Calculations on Ru3Al2Sn (P4/mmm) with r2SCAN meta-GGA yield a number of 4d electrons per ruthenium atom in filled states of 7.6, a band center ε_4d − EF of occupied Ru states of -2.09 eV, a number of 3p electrons per aluminum atom in filled states of 2.0, a band center ε_3p − EF of occupied Al states of -3.66 eV, a number of 5s electrons per tin atom in filled states of 1.1 and a band center ε_5s − EF of occupied Sn states of -8.90 eV.